First-principles data

HSEsol predicts that a sheet of CaGe2As2 (space group R-3m) (1 layer) has a calculated band gap of 1.24 eV.
GGA-PBEsol gives a neutral Ga vacancy (site 1 of 3) in rhombohedral Ga3Al5P8 (space group R3m, no. 160) (relative to the pure elements, supercell of 48 atoms) a formation energy of 4.52 eV.
HSE predicts that neutral H at an interstitial site in tetragonal Ba2RuN2 (space group I4/mmm, no. 139) (25-atom simulation cell) has a calculated gap between filled and empty levels of 0.000 eV.
r2SCAN+SOC predicts that neutral Ne at an interstitial site in trigonal Pd2SnSe3 (space group P-3, no. 147) (relative to the pure elements, supercell of 36 atoms) (remark: doubtful: it includes the strain energy of another functional's geometry) has a formation energy of 1.60 eV.
GGA-PBEsol gives the (11-20) face of rhombohedral MgScS2 (space group R-3m, no. 166) (film thickness 9.0 Å) a work function of 3.13 eV.
GGA-PBEsol predicts that a neutral O vacancy (site 8 of 10) in triclinic Li6CuB4O10 (space group P1, no. 1) (relative to the pure elements, supercell of 42 atoms) has a formation energy of 5.91 eV.
HSE gives Co substituting for Cu (site 2 of 3) in Ag3Cu3P2S8 (space group P1) (1 in 6) a substitution energy of -0.17 eV.
HSE predicts that a neutral Sc-on-Mg antisite defect in monoclinic Mg2ScZn9 (space group C2/m, no. 12) (36-atom simulation cell) has a density of states within about 0.4 eV of the Fermi level of 0.267 states/eV per atom.